DFT results

We ran GGA-PBE on a (0001) film of Ti (about 9 Å thick, with Ta for the outermost Ti) and found that its E_vac − E_F is 4.91 eV.
We ran r²SCAN on a neutral Mo-on-Zr antisite (site 2 of 3) in Zr3WMo2N6 (P1) (36-atom cell, from the pure elements) and found that its formation energy is 2.31 eV.
When a neutral missing Ta atom in Mo3Ta (R-3m) (32-site supercell) is calculated with GGA-PBEsol, the density of states within about 0.4 eV of the Fermi energy is 0.658 states/eV per atom.
In the lab, bulk AlP (F-43m) shows a band gap of 2.45 eV (300 K, indirect). We ran HSE on the cubic AlP(110) surface (9.7 Å thick) and found that its calculated VBM–CBM gap is 1.72 eV.
We ran SevenNet-0+D3(BJ) (machine-learned potential) on the ordered Mg0.5Zn0.5O(11-20) surface (P3m1) (9.8 Å thick) and found that its specific surface energy is 1.46 J m-2.
When a neutral missing Al atom in Al4CuRu (P4/mmm) (24-atom simulation cell, with respect to the elemental phases) is calculated with AM05 (remark: doubtful: it includes the strain energy of another functional's geometry), the formation energy is 1.77 eV.
We ran GGA-PBEsol on the B20 MnSi(001) surface (6.7 Å thick) and found that its density of states within about 0.2 eV of the Fermi energy is 0.606 states/eV per atom, its near-E_F spin polarization is -35.76 % and its largest atomic spin magnetic moment is 2.576 μ_B.
We ran MEAM (force field) on Fe3Mn (Cmmm) and found that its average volume per atom is 11.9 Å³ per atom.
When ZrN (Fm-3m) is measured, the work function is 3.9 eV. When the rock-salt ZrN(110) surface (Fm-3m) (13.0 Å thick) is calculated with GGA-PBEsol, the E_vac − E_F is 2.98 eV.
When the VWHfC3(11-20) surface (P3m1) (6.3 Å thick) is calculated with GGA-PBE, the specific surface energy is 2.77 J m-2.
When a (001) film of AlPd (thickness t ≈ 7 Å) is calculated with RPBE, the density of states within about 0.2 eV of the Fermi energy is 0.308 states/eV per atom.
When CdPbS2 (Pmn21) is calculated with GGA-PBEsol, the length of lattice vector a is 3.874 Å, the lattice parameter b is 7.094 Å and the cell length c is 6.876 Å.
When a sheet of MoTe2 is calculated with r²SCAN, the E_vac − E_F is 4.58 eV.
We ran GGA-PBE on InZnAg6 (P4/mmm) and found that its density of states within about 0.4 eV of the Fermi energy is 0.306 states/eV per atom.
When a neutral missing Th atom in Ni2Th (Fd-3m) (24-site supercell) is calculated with LDA, the density of states within about 0.4 eV of the Fermi energy is 0.760 states/eV per atom.
We ran GGA-PBEsol on the ordered Ga0.8Al0.2P(100) surface (I-4) (17.4 Å thick) and found that its electron affinity is 3.54 eV.
When the (11-20) surface of CrZnTe2 (R-3m) (7.9 Å film) is calculated with GGA-PBEsol (remark: not the ground state), the E_vac − E_F is 4.28 eV.
When the ordered PbSe0.6Te0.4(100) surface (C2/m) (12.9 Å thick) is calculated with HSE, the calculated smallest direct gap is 1.122 eV.
We ran vdW-DF-cx on an Al substitutional on C in SiCO4 (C2221) (1 of 4 replaced) and found that its calculated widest gap in the density of states around E_F is 6.405 eV and its calculated ε(lowest unoccupied) − ε(highest occupied) is 0.000 eV.
We ran LDA on a C substitutional on N (next to 3 Al and 3 Y) in AlSc2Y2N5 (R3m) (dopant: C, 6.67%) and found that its largest atomic spin magnetic moment is 0.470 μ_B.
When N substituting for O (next to 1 Si and 2 Ti) in TiSiO4 (Cmmm) (1 in 16) is calculated with LDA, the net magnetic moment of the simulation cell (spin only) is 0.926 μ_B and the largest atomic spin magnetic moment is 0.186 μ_B.
When Cu2TiMg (P4/mmm) is calculated with GGA-PBE, the density of states within about 0.4 eV of the Fermi energy is 0.702 states/eV per atom, the near-E_F spin polarization is 12.29 %, the modulus of rigidity (Hill average) is 38.33 GPa, the Young's modulus E in the Hill approximation is 100.5 GPa, the stiffness matrix element C11 is 109.1 GPa and the stiffness matrix element C12 is 79.84 GPa.
When CdZnMgO3 (Cm) is calculated with SevenNet-l3i5 (machine-learned potential), the K_0 is 111 GPa.
We ran PET-OMat-S (machine-learned potential) on GeSi2C2Sn (P3m1) and found that its K_0 is 109 GPa.